Formula  Space group  Case  Functional  Remark  Lu 4d binding energy minus that of lutetium substituting for hafnium in charge state -1 [eV]
monoclinic hafnium dioxide  P2_1/c, #14  Lu–W complex (Lu_Hf–W_Hf), charge +1, atom: Lu with 7 O at 2.13 to 2.35 Å, part of the defect  PBEsol ΔSCF on r2SCAN geometries  such values missed their lab check, which had only other elements  0.56